Calculated properties

1. trigonal CsK2YNb2O8 (P-3m1): HSE06 (remark: doubtful: it includes the strain energy of another functional's geometry) mixing enthalpy with respect to P-3m1 K3YNb2O8 and P-3m1 Cs3YNb2O8 -13.30 meV atom⁻¹